{"compound": "ZnMgSc6O2", "space_group": "Fm-3m, No. 225", "method": "GGA-PBEsol", "bulk modulus [GPa]": 100}
{"compound": "V3PtN", "space_group": "C2/m", "system": "(100) surface, 4.4 Å film", "method": "r²SCAN", "mean distance to the nearest neighbour [Å]": 2.068, "distance between the film's outermost nuclei [Å]": 2.217, "shortest distance between two atoms [Å]": 1.928}
{"compound": "AlRh4", "space_group": "I4/m, No. 87", "system": "(110) face, t_film = 16.9 Å", "method": "GGA-PBEsol", "density of states within about 0.2 eV of the Fermi level [states/eV per atom]": 1.137}
{"compound": "InAg6SrBa", "space_group": "P3m1, No. 156", "method": "PBEsol+SOC", "remark": "doubtful: it includes the strain energy of another functional's geometry", "formation energy [eV per atom]": -0.18}
{"compound": "InSb", "space_group": "P3m1, No. 156", "system": "Te substituting for Sb (Te_Sb), 1 out of 18", "method": "r²SCAN", "remark": "doubtful", "substitution energy [eV]": -0.03}
{"compound": "Ga3AuSc4", "space_group": "P4/mmm, No. 123", "system": "neutral Au on the Ga site (Au_Ga) (site 2 of 2), 32-atom supercell, referenced to the pure elements", "method": "PET-OMAD-S (machine-learned potential)", "formation energy [eV]": -0.36}
{"compound": "CsO4Br", "space_group": "I41/amd, No. 141", "method": "HSE06", "formation energy [eV per atom]": -0.36}
{"compound": "ZnCo3", "space_group": "P-6m2, No. 187", "method": "MACE-MPA-0 (machine-learned potential)", "formation energy [eV per atom]": 0.01}